| formula | symmetry | system | theory | remark | surface energy σ [J/m^2] |
|---|---|---|---|---|---|
| Nb2VC2 | R-3m | (01-15) surface | DFT-r2SCAN | - | 2.0 |
| Ag2InGaTe4(211) slab | I-4, No. 82 | - | DFT-r2SCAN | - | 0.4 |
| K2Zn3SiP4(123) slab | Ibam, No. 72 | - | DFT-r2SCAN | - | 0.4 |
| Fe3CoGa | Cm | (112) surface | r2SCAN+rVV10 | - | 2.4 |
| G-phase Zr6Co16Ge7(311) slab | - | - | DFT-r2SCAN | - | 2.3 |
| Ag3SbSe4(103) slab | I-42m, No. 121 | - | r2SCAN+rVV10 | perhaps lowered by a distortion | 0.4 |
| Ti6Ga2O(02-21) slab | P-3m1, No. 164 | - | DFT-r2SCAN | - | 2.0 |
| CuPd5Se8(101) slab | C2/m, No. 12 | - | DFT-r2SCAN | - | 0.4 |
| Ti6Co7Al16 | Fm-3m | (211) surface | DFT-r2SCAN | - | 2.1 |
| AgSi26C27(100) slab | F-43m, No. 216 | - | DFT-r2SCAN | - | 3.2 |
| Pd8In2S(001) slab | P4/mmm, No. 123 | - | DFT-r2SCAN | - | 0.9 |
| MgGe2B2O8(110) slab | P-1, No. 2 | - | r2SCAN+rVV10 | - | 0.8 |
| HfNb2Re | Immm | (110) surface | DFT-r2SCAN | - | 2.7 |
| YRh2(11-22) slab | P63/mmc, No. 194 | - | r2SCAN+rVV10 | - | 2.1 |
| Fe4RhGa2(10-11) slab | R-3m, No. 166 | - | DFT-r2SCAN | - | 2.1 |
| Fe3PdN(110) slab | Pm-3m, No. 221 | - | DFT-r2SCAN | - | 2.1 |
| ordered AlSb0.5P0.5(102) slab | I-42d, No. 122 | - | DFT-r2SCAN | - | 0.8 |
| Cu2NiTeO6(111) slab | Ibca, No. 73 | - | r2SCAN+U | - | 1.1 |
| KAgSn3(112) slab | I4mm, No. 107 | - | r2SCAN+rVV10 | - | 0.5 |
| Laves phase CsBi2 | Fd-3m | (311) surface | r2SCAN+rVV10 | - | 0.3 |
| Lu4Ni2PbGe4(001) slab | C2/m, No. 12 | without spin polarization | DFT-r2SCAN | perhaps lowered by a distortion | 1.2 |
| CsSmZnTe3 | Cmcm | (130) surface | r2SCAN+rVV10 | - | 0.4 |
| Cu3Au-type Ni3In(211) slab | - | - | DFT-r2SCAN | - | 1.7 |
| Y5Ge3(10-12) slab | P63/mcm, No. 193 | - | r2SCAN+rVV10 | - | 1.3 |